We ran HSE06 on vanadium on the Hf site (14-fold site) in Hf₄NiGe₄ (hafnium nickel germanide) [C2/m] (substitution level 1/12) (remark: doubtful: it includes the strain energy of another functional's geometry) and found that its energy of substitution is 1.54 eV. When Ni_{Si} in Sc₅SiS₄ [I4/m] (substitution level 1/4) is calculated with r2SCAN+rVV10, the energy of substitution is 1.10 eV. When Sn substituting for In (next to 1 As and 5 Sb) in In7As3Sb4 [C2/m] (1 in 21) is calculated with r2SCAN+SOC (remark: doubtful: it includes the strain energy of another functional's geometry), the energy of substitution is 0.18 eV. We ran HSE06 on Cd substituting for In (site 2 of 2) in NaScIn2Cl6 [R3] (1 in 8) and found that its energy of substitution is 1.16 eV. When Pb_{Zr} in ZrTi₂N₃ (zirconium titanium nitride) [P3̄m1] (substitution level 1/8) is calculated with r2SCAN+rVV10, the energy of substitution is 7.75 eV. When Nb substituting for Cd in Cu2CdSiS4 [Pmn21] (1 in 4) is calculated with PBEsol, the energy of substitution is 1.78 eV. When Mg_{Ge} (4-fold site) in Al₆Ge₅ (aluminum germanide) [R3̄c] (substitution level 1/20) is calculated with r2SCAN, the energy of substitution is 1.84 eV. We ran PET-OMAD-S (machine-learned potential) on Si substituting for In (site 3 of 4) in In7P6As [Imm2] (1 in 14) and found that its energy of substitution is 0.31 eV. When N substituting for Ga (3-fold site) in FeGa3 [P42/mnm] (1 in 24) is calculated with PBEsol, the energy of substitution is 2.93 eV. We ran PBEsol on Hf_{Sr} (next to 4 In and 3 Sn) in Sr-In-Sn compound Sr₂InSn [P2₁/m] (substitution level 1/16) and found that its energy of substitution is 1.94 eV. When Ta substituting for Zr in SrZrGeO5 [C2/c] (1 in 4) is calculated with MACE-MPA-0 (machine-learned potential), the energy of substitution is 1.09 eV. When Ti_{In} in InGa₃As₂Sb₂ [C2] (substitution level 1/4) is calculated with LDA (remark: doubtful: it includes the strain energy of another functional's geometry), the energy of substitution is 0.88 eV.